ZnS0.6875Te0.3125/ZnSe on ZnSe(001); HSE06 + SOC (remark: the hole barrier from the first layer into the second missed its lab check); conduction band offset (second layer relative to the first layer): -0.200 eV
interface of In₀.₄₃₇₅Al₀.₅Ga₀.₀₆₂₅As with GaAs₁₋ₓSbₓ (x = 0.375), (110) orientation, at the in-plane lattice constant of GaAs; HSE06 + SOC; conduction band offset (second layer relative to the first layer): 0.029 eV
interface of GaAs with AlAs₀.₁₂₅P₀.₆₈₇₅Sb₀.₁₈₇₅, (001) orientation, at the in-plane lattice constant of GaAs; HSE06 + SOC (remark: the electron barrier from the first layer into the second and hole barrier from the first layer into the second missed their lab checks); conduction band offset (second layer relative to the first layer): -0.122 eV
interface of GaAs with In₀.₃₁₂₅Al₀.₆₈₇₅As₀.₃₁₂₅P₀.₆₈₇₅, (001) orientation, at the in-plane lattice constant of GaAs; HSE06 + SOC; conduction band offset (second layer relative to the first layer): 0.124 eV
interface of InₓAl₁₋ₓAs (x = 0.4375) with In₀.₅Ga₀.₅As₀.₃₁₂₅P₀.₆₈₇₅, (110) orientation, at the in-plane lattice constant of GaAs; HSE06 + SOC; conduction band offset (second layer relative to the first layer): -0.011 eV
Si0.78125Ge0.21875/Si0.59375Ge0.3125Sn0.09375 on Ge(001); HSE06 + SOC (remark: the electron barrier from the first layer into the second missed its lab check); conduction band offset (second layer relative to the first layer): 0.349 eV
interface of In₀.₄₃₇₅Al₀.₅₆₂₅As₀.₅P₀.₅ with InP, (001) orientation, at the in-plane lattice constant of In₀.₃₇₅Ga₀.₆₂₅As; HSE06 + SOC; conduction band offset (second layer relative to the first layer): -0.501 eV
interface of Ge with Si₀.₇₅Ge₀.₁₅₆₂₅Sn₀.₀₉₃₇₅, (001) orientation, at the in-plane lattice constant of Ge; HSE06 + SOC (remark: the electron barrier from the first layer into the second missed its lab check); conduction band offset (second layer relative to the first layer): -0.385 eV; theoretical energy gap of the second layer: 0.714 eV
interface of InP₁₋ₓSbₓ (x = 0.3125) with AlSb, (001) orientation, at the in-plane lattice constant of GaSb; HSE06 + SOC; conduction band offset (second layer relative to the first layer): 0.962 eV; valence band offset (first layer relative to the second layer): -0.079 eV; theoretical energy gap of the first layer: 0.573 eV
GaP0.3125Sb0.6875/AlP0.375Sb0.625 on InP(001); HSE06 + SOC; conduction band offset (second layer relative to the first layer): 0.024 eV; theoretical energy gap of the first layer: 0.926 eV
interface of Si₁₋ₓGeₓ (x = 0.71875) with Si₁₋ₓSnₓ (x = 0.09375), (001) orientation, at the in-plane lattice constant of Si₀.₅Ge₀.₅; HSE06 + SOC (remark: the electron barrier from the first layer into the second missed its lab check); conduction band offset (second layer relative to the first layer): -0.316 eV
In0.375Al0.5Ga0.125P/In0.5Ga0.5P on In0.5Ga0.5P(001); HSE06 + SOC; conduction band offset (second layer relative to the first layer): -0.001 eV
Al0.25Ga0.75N/In0.1875Al0.8125N on ZnO(0001); HSE06 + SOC (remark: the electron barrier from the first layer into the second missed its lab check); conduction band offset (second layer relative to the first layer): 0.080 eV
interface of InP with In₀.₅₆₂₅Al₀.₄₃₇₅P₀.₉₃₇₅Sb₀.₀₆₂₅, (001) orientation, at the in-plane lattice constant of InP; HSE06 + SOC; conduction band offset (second layer relative to the first layer): 0.472 eV; theoretical energy gap of the second layer: 1.824 eV
interface of InₓAl₁₋ₓP (x = 0.4375) with Ge, (110) orientation, at the in-plane lattice constant of GaAs; HSE06 + SOC (remark: this method failed a lab check: barrier for electrons); conduction band offset (second layer relative to the first layer): -0.166 eV
In0.125Al0.625Ga0.25As0.0625P0.4375Sb0.5/In0.5Al0.5As on InP(001); HSE06 + SOC (remark: the electron barrier from the first layer into the second and hole barrier from the first layer into the second missed their lab checks); conduction band offset (second layer relative to the first layer): -0.397 eV
interface of GaAs with GaP₁₋ₓSbₓ (x = 0.1875), (001) orientation, at the in-plane lattice constant of GaAs; HSE06 + SOC (remark: the electron barrier from the first layer into the second and hole barrier from the first layer into the second missed their lab checks); conduction band offset (second layer relative to the first layer): 0.222 eV
interface of InₓAl₁₋ₓP (x = 0.5) with Ge, (110) orientation, at the in-plane lattice constant of GaAs; HSE06 + SOC (remark: this method failed a lab check: barrier for electrons); conduction band offset (second layer relative to the first layer): -0.197 eV
interface of GaN with InₓAl₁₋ₓN (x = 0.25), (0001) orientation, at the in-plane lattice constant of GaN; HSE06 + SOC (remark: the electron barrier from the first layer into the second missed its lab check); conduction band offset (second layer relative to the first layer): 0.030 eV
In0.4375Al0.5625As0.375P0.625/Al0.6875Ga0.3125As on GaAs(110); HSE06 + SOC; conduction band offset (second layer relative to the first layer): 0.123 eV
interface of GaAs₁₋ₓSbₓ (x = 0.8125) with AlP₁₋ₓSbₓ (x = 0.4375), (001) orientation, at the in-plane lattice constant of InP; HSE06 + SOC (remark: the electron barrier from the first layer into the second and hole barrier from the first layer into the second missed their lab checks); conduction band offset (second layer relative to the first layer): -0.120 eV
interface of InₓAl₁₋ₓP (x = 0.5625) with GaAs₁₋ₓPₓ (x = 0.5), (110) orientation, at the in-plane lattice constant of GaAs; HSE06 + SOC; conduction band offset (second layer relative to the first layer): -0.033 eV; theoretical energy gap of the first layer: 2.166 eV
Al0.3125Ga0.6875Sb/In0.1875Al0.8125As0.5625Sb0.4375 on GaSb(001); HSE06 + SOC; conduction band offset (second layer relative to the first layer): -0.036 eV
interface of InₓAl₁₋ₓN (x = 0.25) with In₀.₁₂₅Al₀.₃₇₅Ga₀.₅N, (0001) orientation, at the in-plane lattice constant of GaN; HSE06 + SOC; conduction band offset (second layer relative to the first layer): 0.006 eV; theoretical energy gap of the second layer: 3.436 eV